DFT results

## HfTaIn$_{4}$ intermetallic (P4/mmm, #123)
MACE-MPA-0 (machine-learned potential) results
G$_{Hill}$: 29.27 GPa
Young's modulus (Voigt–Reuss–Hill average): 79.36 GPa
elastic stiffness c11: 105.0 GPa
elastic stiffness c12: 82.63 GPa
elastic stiffness c13: 61.67 GPa
elastic stiffness c33: 229.2 GPa

## Hf$_{3}$Te$_{2}$SH$_{3}$Br$_{3}$ (Cm, #8)
MACE-MPA-0+D3(BJ) (machine-learned potential) results
G$_{Hill}$: 29.09 GPa
Young's modulus (Voigt–Reuss–Hill average): 70.99 GPa
highest Γ-point phonon frequency of the simulation cell: 1166 cm-1
energy of mixing ΔE$_{mix}$ (reference states: HfSHBr and HfTeHBr, both in space group R3m): 4.553 meV/atom
ν (Hill average): 0.220

## B2CTe (I-42d)
PBEsol results
G$_{Hill}$: 144.0 GPa
Young's modulus (Voigt–Reuss–Hill average): 339.1 GPa
elastic stiffness c11: 343.4 GPa
elastic stiffness c12: 62.98 GPa
elastic stiffness c13: 111.7 GPa
elastic stiffness c33: 318.2 GPa

## LuSc3N4 (P-6m2)
PBEsol results
G$_{Hill}$: 67.66 GPa
Young's modulus (Voigt–Reuss–Hill average): 178.5 GPa
elastic stiffness c11: 219.3 GPa
elastic stiffness c12: 170.3 GPa
elastic stiffness c13: 83.33 GPa

## PoGa$_{2}$S$_{4}$ (I4/m, #87)
rVV10+SOC results
G$_{Hill}$: 18.23 GPa
Young's modulus (Voigt–Reuss–Hill average): 43.61 GPa
elastic stiffness c11: 47.50 GPa
elastic stiffness c12: 0.28 GPa
elastic stiffness c13: 11.65 GPa
elastic stiffness c33: 88.70 GPa

## CsKSb$_{2}$STe$_{2}$Se (P1, #1)
PET-MAD-S 1.6 (machine-learned potential) results
G$_{Hill}$: 4.74 GPa
Young's modulus (Voigt–Reuss–Hill average): 12.40 GPa
highest Γ-point phonon frequency of the simulation cell: 334.6 cm-1
energy of mixing ΔE$_{mix}$ (reference states: K$_{2}$Sb$_{2}$STe$_{2}$Se and Cs$_{2}$Sb$_{2}$STe$_{2}$Se, both in space group P1): -4.146 meV/atom
ν (Hill average): 0.307
polycrystalline longitudinal sound velocity: 2.051 km/s

## HfTiGe (hafnium titanium germanide) (Ima2, #46)
PET-OMat-S (machine-learned potential) results
G$_{Hill}$: 85.71 GPa
Young's modulus (Voigt–Reuss–Hill average): 210.8 GPa
highest Γ-point phonon frequency of the simulation cell: 287.4 cm-1
energy of mixing ΔE$_{mix}$ (reference states: Hf$_{2}$Ge and Ti$_{2}$Ge, both in space group I4/mcm): 24.32 meV/atom
ν (Hill average): 0.230
polycrystalline longitudinal sound velocity: 5.153 km/s

## InGaTe2S (Cm)
rVV10 results
G$_{Hill}$: 11.99 GPa
Young's modulus (Voigt–Reuss–Hill average): 31.69 GPa
highest Γ-point phonon frequency of the simulation cell: 289.8 cm-1
energy of mixing ΔE$_{mix}$ (reference states: InGaTe$_{3}$ and InGaS$_{3}$, both in space group Cmc21): 54.29 meV/atom
ν (Hill average): 0.322

## BaZn$_{2}$Al$_{3}$ intermetallic (P6/mmm, #191)
PET-OMAD-S (machine-learned potential) results
G$_{Hill}$: 38.85 GPa
Young's modulus (Voigt–Reuss–Hill average): 95.82 GPa
elastic stiffness c11: 103.5 GPa
elastic stiffness c12: 30.12 GPa
elastic stiffness c13: 38.48 GPa
elastic stiffness c33: 120.2 GPa

## Cu$_{2}$ScInW$_{4}$O$_{16}$ (C2, #5)
SevenNet-0+D3(BJ) (machine-learned potential) results
G$_{Hill}$: 39.16 GPa
Young's modulus (Voigt–Reuss–Hill average): 106.5 GPa
highest Γ-point phonon frequency of the simulation cell: 801.7 cm-1
energy of mixing ΔE$_{mix}$ (reference states: CuInW$_{2}$O$_{8}$ and CuScW$_{2}$O$_{8}$, both in space group C2/c): 0.697 meV/atom
ν (Hill average): 0.359
polycrystalline longitudinal sound velocity: 4.879 km/s

## Y$_{4}$Sb$_{3}$As (Pm$\bar{3}$m, #221)
PET-OMAD-S (machine-learned potential) results
G$_{Hill}$: 36.80 GPa
Young's modulus (Voigt–Reuss–Hill average): 91.77 GPa
highest Γ-point phonon frequency of the simulation cell: 183.6 cm-1
energy of mixing ΔE$_{mix}$ (reference states: YSb and YAs, both in space group Fm$\bar{3}$m): 38.54 meV/atom
ν (Hill average): 0.247
polycrystalline longitudinal sound velocity: 4.266 km/s

## Y$_{3}$Rh$_{2}$In intermetallic (P4/mmm, #123)
PET-OMAD-S (machine-learned potential) results
G$_{Hill}$: 30.93 GPa
Young's modulus (Voigt–Reuss–Hill average): 82.60 GPa
elastic stiffness c11: 120.9 GPa
elastic stiffness c12: 58.95 GPa
elastic stiffness c13: 71.00 GPa
elastic stiffness c33: 107.6 GPa

## BaPdCuGa intermetallic (R3m, #160)
PET-MAD-S 1.6 (machine-learned potential) results
G$_{Hill}$: 18.85 GPa
Young's modulus (Voigt–Reuss–Hill average): 50.81 GPa
elastic stiffness c11: 108.3 GPa
elastic stiffness c12: 53.34 GPa
elastic stiffness c13: 34.62 GPa
elastic stiffness c33: 63.78 GPa

## CrAlGa$_{3}$ intermetallic (R$\bar{3}$m, #166)
PBEsol results
G$_{Hill}$: 72.35 GPa
Young's modulus (Voigt–Reuss–Hill average): 174.5 GPa
highest Γ-point phonon frequency of the simulation cell: 422.7 cm-1
ν (Hill average): 0.206
polycrystalline longitudinal sound velocity: 5.974 km/s
speed of sound (shear waves, polycrystal): 3.634 km/s

## CuGaCl$_{4}$ (copper gallium chloride) (I$\bar{4}$, #82)
PBEsol results
G$_{Hill}$: 6.07 GPa
Young's modulus (Voigt–Reuss–Hill average): 14.22 GPa
elastic stiffness c11: 11.93 GPa
elastic stiffness c12: 0.43 GPa
elastic stiffness c13: 7.74 GPa

## Y$_{2}$SSe$_{2}$ (R$\bar{3}$m, #166)
PET-OMAD-S+D3(BJ) (machine-learned potential) results
G$_{Hill}$: 27.08 GPa
Young's modulus (Voigt–Reuss–Hill average): 68.19 GPa
elastic stiffness c11: 103.5 GPa
elastic stiffness c12: 29.23 GPa
elastic stiffness c13: 23.61 GPa
elastic stiffness c33: 71.78 GPa